Relaxed structures from a DFT study of Pd on W's site at the 1/2⟨111⟩ edge dislocation in W (Im-3m)

They can include metastable forms and reference structures, such as a clean host or a free molecule. Learned potentials proposed many of the starting structures, and made any amorphous part.

The defect in the dipole's cell (PdW608), relaxed in PBEsol with the first 430 atoms held:
609
Lattice="39.8148 0 0 0.4843 31.2347 -2.5757 0 0 7.7272" pbc="T T T"
W 19.298 15.622 -1.289
W 0.711 15.689 -1.291
W 3.355 15.82 -1.294
W 16.659 15.759 -1.286
W 6.01 15.929 -1.294
W 14.012 15.882 -1.284
W 8.679 15.984 -1.291
W 11.351 15.967 -1.287
W 0.592 20.234 -1.29
W 3.272 20.339 -1.292
W 16.762 20.297 -1.286
W 5.967 20.417 -1.292
W 11.377 20.444 -1.288
W 14.076 20.389 -1.286
W 8.672 20.455 -1.29
W 3.152 24.807 -1.289
W 16.925 24.777 -1.291
W 5.909 24.88 -1.291
W 8.663 24.918 -1.29
W 11.415 24.911 -1.289
W 14.168 24.861 -1.289
W 40.011 29.091 -1.287
W 3.028 29.21 -1.289
W 17.08 29.177 -1.29
W 5.849 29.31 -1.29
W 14.257 29.289 -1.29
W 8.653 29.368 -1.291
W 11.45 29.361 -1.29
W 5.374 9.097 -0.057
W 7.901 9.272 -0.063
W 0.574 0.068 -0.001
W 17.627 0.074 -0.002
W 3.426 0.197 -0.001
W 14.772 0.211 -0.003
W 6.273 0.311 -0.003
W 11.928 0.324 0
W 9.102 0.365 -0.002
W 26.237 4.12 -0.001
W 29.012 4.095 0
W 31.789 4.123 0.001
W 23.455 4.192 0
W 34.573 4.195 0
W 20.657 4.295 0.002
W 37.372 4.295 -0.003
W 0.37 4.408 -0.006
W 17.84 4.415 0.005
W 3.21 4.536 -0.01
W 14.991 4.553 0.006
W 6.105 4.687 -0.01
W 12.079 4.715 -0.001
W 9.093 4.819 0
W 23.569 8.638 -0.002
W 26.292 8.576 -0.002
W 29.019 8.553 -0.001
W 31.748 8.574 0.001
W 34.474 8.634 0.002
W 20.855 8.729 0.001
W 37.193 8.722 -0.002
W 18.154 8.838 0.008
W 39.901 8.827 -0.008
W 2.76 8.949 -0.023
W 15.489 8.968 0.026
W 10.375 9.293 0.041
W 29.024 13.022 -0.001
W 31.713 13.048 0.002
W 23.664 13.137 -0.005
W 26.338 13.055 -0.004
W 34.39 13.124 0.003
W 37.052 13.234 0.002
W 21.007 13.252 -0.003
W 18.364 13.384 -0.001
W 39.701 13.363 0
W 2.523 13.502 -0.004
W 15.731 13.528 0.002
W 5.157 13.643 -0.005
W 7.801 13.742 -0.004
W 13.098 13.666 0.002
W 10.452 13.753 0
W 18.472 17.949 0.001
W 39.592 17.923 -0.003
W 2.43 18.047 -0.005
W 5.097 18.148 -0.005
W 15.82 18.071 0.002
W 7.779 18.21 -0.003
W 10.468 18.217 0
W 13.151 18.166 0.002
W 18.644 22.481 -0.005
W 2.308 22.552 -0.002
W 5.031 22.632 -0.004
W 15.933 22.578 -0.001
W 7.758 22.681 -0.003
W 10.486 22.687 -0.001
W 13.212 22.651 0
W 18.875 26.91 -0.005
W 2.158 26.983 0
W 16.072 27.02 -0.002
W 4.952 27.076 -0.002
W 7.733 27.134 -0.003
W 10.508 27.145 -0.002
W 13.285 27.104 -0.001
W 38.972 31.217 -0.001
W 12.895 9.13 0.063
W 7.845 6.914 1.249
W 22.458 2.027 1.288
W 36.509 2.071 1.286
W 19.623 2.152 1.289
W 39.346 2.193 1.285
W 2.385 2.325 1.284
W 16.77 2.29 1.288
W 13.895 2.44 1.286
W 5.261 2.468 1.286
W 8.141 2.579 1.282
W 11.014 2.568 1.288
W 28.098 6.325 1.287
W 30.85 6.332 1.288
W 22.591 6.436 1.289
W 25.346 6.362 1.287
W 33.605 6.383 1.288
W 19.829 6.534 1.292
W 36.365 6.465 1.286
W 17.058 6.646 1.3
W 39.13 6.564 1.281
W 2.091 6.674 1.271
W 4.908 6.789 1.259
W 14.248 6.765 1.31
W 11.331 6.902 1.325
W 25.418 10.831 1.284
W 28.12 10.79 1.286
W 30.826 10.796 1.288
W 33.528 10.847 1.29
W 22.728 10.913 1.284
W 36.219 10.936 1.29
W 20.054 11.022 1.287
W 38.894 11.047 1.287
W 17.401 11.149 1.293
W 1.731 11.175 1.279
W 4.355 11.326 1.27
W 14.775 11.3 1.302
W 6.958 11.479 1.267
W 9.565 11.543 1.288
W 12.173 11.461 1.306
W 22.818 15.442 1.283
W 36.124 15.464 1.291
W 20.178 15.576 1.285
W 38.766 15.598 1.287
W 1.592 15.734 1.284
W 17.539 15.714 1.289
W 14.896 15.844 1.292
W 4.239 15.86 1.281
W 12.24 15.945 1.29
W 6.899 15.955 1.283
W 9.57 15.986 1.287
W 1.483 20.271 1.284
W 17.653 20.261 1.288
W 4.169 20.369 1.283
W 6.868 20.435 1.285
W 12.278 20.431 1.289
W 14.973 20.361 1.29
W 9.574 20.457 1.287
W 1.309 24.746 1.289
W 17.845 24.745 1.283
W 4.072 24.835 1.286
W 15.086 24.836 1.286
W 6.828 24.898 1.285
W 9.58 24.921 1.286
W 12.332 24.899 1.287
W 1.141 29.131 1.288
W 18.025 29.135 1.285
W 3.97 29.246 1.286
W 6.786 29.336 1.285
W 12.383 29.343 1.285
W 15.196 29.255 1.286
W 9.586 29.374 1.285
W 3.644 8.994 2.544
W 6.228 9.16 2.504
W 8.746 9.3 2.54
W 18.579 0.028 2.575
W 1.525 0.112 2.575
W 4.377 0.238 2.574
W 15.724 0.166 2.573
W 7.218 0.338 2.571
W 12.874 0.291 2.574
W 10.042 0.362 2.574
W 27.163 4.106 2.575
W 29.937 4.099 2.576
W 32.716 4.143 2.576
W 24.384 4.164 2.575
W 35.505 4.226 2.575
W 21.591 4.258 2.577
W 38.308 4.331 2.572
W 1.313 4.449 2.568
W 18.781 4.373 2.579
W 15.946 4.505 2.583
W 4.167 4.583 2.566
W 7.089 4.737 2.574
W 13.058 4.661 2.581
W 10.076 4.81 2.566
W 24.476 8.614 2.573
W 27.2 8.563 2.574
W 29.928 8.555 2.576
W 32.656 8.59 2.577
W 21.758 8.696 2.575
W 35.381 8.661 2.577
W 19.052 8.8 2.581
W 38.098 8.755 2.572
W 0.982 8.865 2.564
W 16.375 8.921 2.593
W 13.754 9.07 2.625
W 11.222 9.255 2.642
W 27.232 13.038 2.573
W 29.921 13.024 2.576
W 24.554 13.105 2.571
W 32.607 13.068 2.578
W 21.891 13.211 2.572
W 35.28 13.158 2.579
W 19.244 13.339 2.574
W 37.936 13.276 2.577
W 0.766 13.408 2.574
W 16.608 13.479 2.577
W 3.401 13.55 2.571
W 13.976 13.623 2.578
W 6.037 13.683 2.571
W 11.336 13.732 2.577
W 8.685 13.758 2.573
W 19.353 17.905 2.576
W 0.66 17.966 2.572
W 16.705 18.033 2.577
W 3.317 18.084 2.57
W 14.043 18.138 2.578
W 5.99 18.174 2.571
W 8.675 18.219 2.573
W 11.364 18.205 2.576
W 0.498 22.487 2.577
W 16.838 22.548 2.574
W 3.215 22.581 2.572
W 14.12 22.63 2.576
W 5.939 22.653 2.572
W 8.667 22.688 2.573
W 11.395 22.68 2.575
W 3.09 27.016 2.574
W 17.005 26.986 2.572
W 5.88 27.1 2.573
W 8.658 27.144 2.573
W 11.433 27.137 2.574
W 14.212 27.08 2.574
W 20.015 31.216 2.575
W 3.022 6.712 3.841
W 5.87 6.835 3.829
W 5.223 11.382 3.842
W 7.826 11.514 3.846
W 20.57 2.109 3.864
W 37.454 2.111 3.861
W 0.48 2.236 3.86
W 17.724 2.243 3.864
W 3.342 2.372 3.86
W 14.856 2.39 3.862
W 6.223 2.512 3.862
W 11.973 2.532 3.86
W 9.099 2.584 3.859
W 26.263 6.345 3.862
W 29.015 6.322 3.863
W 31.768 6.345 3.864
W 23.51 6.408 3.863
W 34.524 6.407 3.863
W 20.75 6.499 3.866
W 37.286 6.497 3.86
W 0.238 6.599 3.854
W 17.984 6.607 3.872
W 15.193 6.724 3.884
W 8.96 6.919 3.85
W 12.319 6.864 3.899
W 26.318 10.813 3.861
W 29.022 10.786 3.862
W 31.728 10.808 3.864
W 23.624 10.882 3.859
W 34.427 10.874 3.866
W 20.943 10.983 3.861
W 37.113 10.971 3.865
W 18.283 11.105 3.866
W 39.78 11.088 3.86
W 2.609 11.222 3.852
W 15.648 11.246 3.874
W 13.041 11.413 3.883
W 10.437 11.53 3.874
W 21.058 15.53 3.86
W 37.005 15.508 3.865
W 39.646 15.643 3.862
W 18.419 15.668 3.863
W 2.473 15.778 3.858
W 15.778 15.802 3.867
W 5.124 15.897 3.857
W 13.127 15.916 3.867
W 7.788 15.974 3.86
W 10.46 15.981 3.864
W 18.542 20.222 3.863
W 2.377 20.306 3.859
W 15.868 20.331 3.865
W 5.068 20.395 3.859
W 7.77 20.447 3.861
W 13.178 20.412 3.865
W 10.476 20.453 3.863
W 2.231 24.778 3.863
W 16.005 24.808 3.861
W 4.99 24.859 3.861
W 7.746 24.911 3.861
W 10.498 24.919 3.862
W 13.25 24.882 3.862
W 18.971 29.092 3.86
W 2.086 29.171 3.863
W 16.137 29.217 3.861
W 4.91 29.28 3.861
W 13.319 29.319 3.861
W 7.72 29.356 3.861
W 10.518 29.371 3.861
W 16.676 0.12 5.149
W 5.325 0.277 5.149
W 13.822 0.253 5.149
W 8.161 0.356 5.148
W 36.438 4.259 5.149
W 39.246 4.369 5.146
W 2.259 4.491 5.142
W 5.133 4.634 5.141
W 11.078 4.768 5.137
W 25.384 8.593 5.149
W 39.001 8.79 5.146
W 1.873 8.905 5.135
W 4.513 9.043 5.108
W 7.064 9.223 5.073
W 28.128 13.027 5.149
W 25.445 13.078 5.147
W 22.777 13.173 5.147
W 20.125 13.295 5.148
W 1.645 13.455 5.149
W 4.278 13.598 5.146
W 6.918 13.717 5.147
W 38.711 17.879 5.149
W 1.544 18.008 5.147
W 4.206 18.118 5.146
W 6.884 18.195 5.147
W 17.742 22.515 5.148
W 4.122 22.608 5.147
W 6.848 22.669 5.148
W 17.939 26.949 5.147
W 6.806 27.119 5.148
W 9.583 27.148 5.149
W 15.141 27.052 5.149
W 39.438 0.025 5.15
W 2.475 0.155 5.151
W 10.984 0.347 5.151
W 25.311 4.14 5.151
W 28.088 4.098 5.151
W 30.863 4.108 5.152
W 22.524 4.224 5.152
W 33.644 4.167 5.151
W 19.72 4.334 5.154
W 16.896 4.459 5.158
W 14.028 4.606 5.156
W 8.095 4.783 5.159
W 28.11 8.556 5.15
W 30.838 8.562 5.152
W 33.565 8.611 5.153
W 22.663 8.666 5.15
W 36.287 8.69 5.151
W 19.952 8.763 5.154
W 17.263 8.878 5.163
W 14.616 9.017 5.187
W 12.057 9.2 5.225
W 9.556 9.3 5.156
W 30.817 13.033 5.152
W 33.499 13.094 5.154
W 36.167 13.195 5.154
W 38.819 13.319 5.152
W 17.486 13.431 5.151
W 14.854 13.577 5.154
W 12.218 13.703 5.154
W 9.568 13.762 5.15
W 20.233 17.86 5.15
W 17.589 17.992 5.153
W 14.932 18.106 5.154
W 9.572 18.221 5.15
W 12.259 18.189 5.153
W 1.403 22.52 5.151
W 15.027 22.606 5.151
W 9.577 22.69 5.15
W 12.304 22.668 5.151
W 1.223 26.947 5.152
W 4.022 27.047 5.15
W 12.358 27.123 5.15
W 20.968 31.17 5.151
W 35.567 2.032 6.438
W 21.515 2.067 6.44
W 18.675 2.197 6.44
W 38.399 2.151 6.436
W 1.431 2.28 6.436
W 15.814 2.339 6.439
W 4.301 2.42 6.437
W 12.933 2.49 6.436
W 7.182 2.55 6.436
W 10.057 2.582 6.439
W 27.181 6.332 6.438
W 29.933 6.325 6.439
W 24.428 6.383 6.439
W 32.686 6.362 6.44
W 35.444 6.435 6.438
W 21.671 6.467 6.441
W 38.208 6.53 6.435
W 1.163 6.636 6.426
W 18.907 6.569 6.446
W 3.961 6.749 6.413
W 6.849 6.882 6.393
W 27.219 10.799 6.437
W 29.924 10.788 6.439
W 32.629 10.825 6.441
W 21.835 10.947 6.436
W 24.52 10.855 6.435
W 35.324 10.903 6.442
W 38.005 11.008 6.439
W 0.849 11.131 6.433
W 19.167 11.063 6.44
W 16.523 11.196 6.447
W 3.483 11.273 6.424
W 6.089 11.435 6.417
W 8.694 11.537 6.429
W 21.938 15.485 6.435
W 37.886 15.553 6.44
W 16.128 6.685 6.456
W 13.293 6.811 6.466
W 10.273 6.922 6.451
W 13.906 11.357 6.457
W 11.304 11.501 6.455
W 29.907 19.714 -1.277
W 27.304 19.755 -1.305
W 32.513 19.803 -1.266
W 24.695 19.892 -1.31
W 22.076 20.048 -1.298
W 35.12 19.965 -1.273
W 37.751 20.109 -1.283
W 19.43 20.181 -1.29
W 28.171 24.279 -1.347
W 25.272 24.437 -1.324
W 34.631 24.49 -1.262
W 22.459 24.559 -1.309
W 37.435 24.605 -1.274
W 0.388 24.713 -1.284
W 19.686 24.674 -1.297
W 28.527 28.653 -1.296
W 31.407 28.68 -1.288
W 25.656 28.757 -1.288
W 34.289 28.815 -1.286
W 22.775 28.908 -1.291
W 19.918 29.048 -1.292
W 37.16 28.961 -1.286
W 31.752 24.358 -1.234
W 26.546 22.051 -0.076
W 26.383 17.548 -0.005
W 29.03 17.491 0
W 31.679 17.526 0.004
W 34.32 17.64 0.004
W 23.745 17.669 -0.006
W 21.113 17.813 -0.002
W 36.953 17.784 0.001
W 29.038 21.998 -0.006
W 23.98 22.227 -0.036
W 34.095 22.189 0.046
W 36.729 22.335 0.016
W 21.333 22.366 -0.014
W 39.413 22.451 0.004
W 27.507 26.475 0.009
W 30.505 26.474 -0.029
W 24.555 26.644 -0.009
W 33.456 26.602 0.014
W 36.333 26.748 0.009
W 21.692 26.786 -0.009
W 39.165 26.873 0.003
W 27.609 30.896 -0.003
W 30.431 30.878 0.003
W 24.77 30.994 -0.002
W 33.266 30.959 0
W 21.917 31.125 0
W 36.117 31.084 -0.001
W 31.548 22.013 0.076
W 26.244 24.378 1.244
W 25.276 1.926 1.287
W 28.079 1.869 1.288
W 30.874 1.885 1.288
W 33.683 1.959 1.289
W 25.471 15.33 1.282
W 28.136 15.266 1.284
W 30.807 15.272 1.29
W 33.472 15.345 1.293
W 28.171 19.739 1.269
W 30.775 19.746 1.307
W 25.562 19.835 1.265
W 33.383 19.849 1.309
W 22.952 19.998 1.274
W 35.995 20.013 1.299
W 20.315 20.138 1.283
W 38.634 20.152 1.29
Pd 29.505 24.355 1.272
W 32.728 24.385 1.329
W 23.394 24.521 1.263
W 35.573 24.529 1.31
W 20.608 24.636 1.276
W 38.359 24.643 1.296
W 29.49 28.644 1.287
W 26.613 28.717 1.282
W 32.368 28.723 1.293
W 23.73 28.861 1.284
W 35.25 28.866 1.29
W 20.867 29.002 1.285
W 38.113 29.005 1.289
W 27.395 21.998 2.506
W 24.852 22.175 2.527
W 27.264 17.518 2.571
W 29.914 17.492 2.575
W 24.624 17.624 2.57
W 32.56 17.559 2.579
W 35.199 17.687 2.58
W 21.991 17.766 2.573
W 37.833 17.831 2.576
W 29.902 22.002 2.59
W 34.97 22.239 2.609
W 22.224 22.323 2.557
W 19.544 22.442 2.569
W 37.622 22.376 2.587
W 28.474 26.462 2.601
W 31.469 26.48 2.566
W 25.518 26.595 2.56
W 22.642 26.742 2.564
W 34.419 26.651 2.583
W 37.282 26.792 2.582
W 19.81 26.871 2.57
W 40.101 26.911 2.578
W 28.553 30.876 2.572
W 31.375 30.898 2.578
W 25.719 30.954 2.575
W 34.215 30.999 2.577
W 22.869 31.08 2.576
W 37.068 31.128 2.574
W 32.4 22.063 2.653
W 26.432 19.791 3.84
W 23.826 19.95 3.847
W 27.219 24.351 3.807
W 24.335 24.481 3.835
W 21.531 24.598 3.847
W 26.213 1.9 3.863
W 29.01 1.868 3.864
W 31.808 1.903 3.864
W 23.399 1.991 3.863
W 34.623 1.994 3.863
W 26.359 15.304 3.857
W 29.027 15.26 3.862
W 31.697 15.289 3.867
W 23.702 15.402 3.858
W 34.357 15.381 3.869
W 29.039 19.711 3.853
W 31.641 19.765 3.881
W 34.251 19.907 3.884
W 21.197 20.094 3.856
W 36.872 20.064 3.872
W 39.52 20.194 3.863
W 30.802 24.282 3.921
W 33.695 24.445 3.897
W 36.506 24.567 3.882
W 18.765 24.709 3.857
W 39.281 24.678 3.87
W 27.572 28.674 3.861
W 30.451 28.654 3.87
W 24.691 28.809 3.86
W 33.324 28.763 3.862
W 36.205 28.913 3.865
W 21.821 28.957 3.86
W 39.062 29.048 3.865
W 28.147 17.498 5.147
W 25.503 17.585 5.147
W 22.868 17.718 5.146
W 28.231 21.95 5.09
W 25.71 22.123 5.092
W 23.107 22.277 5.124
W 20.442 22.404 5.141
W 26.489 26.533 5.148
W 23.591 26.697 5.14
W 20.751 26.83 5.143
W 26.664 30.921 5.148
W 35.166 31.041 5.15
W 30.797 17.503 5.155
W 33.44 17.598 5.154
W 36.076 17.736 5.155
W 30.713 21.959 5.219
W 33.236 22.136 5.21
W 35.844 22.29 5.176
W 38.514 22.414 5.159
W 29.487 26.388 5.151
W 32.485 26.54 5.153
W 35.383 26.703 5.161
W 38.224 26.834 5.157
W 29.492 30.868 5.151
W 32.32 30.925 5.154
W 23.82 31.036 5.152
W 38.02 31.172 5.15
W 27.146 1.883 6.44
W 29.941 1.871 6.44
W 32.745 1.929 6.44
W 24.339 1.955 6.438
W 27.247 15.28 6.435
W 29.917 15.262 6.439
W 32.584 15.315 6.444
W 24.586 15.365 6.433
W 35.24 15.421 6.443
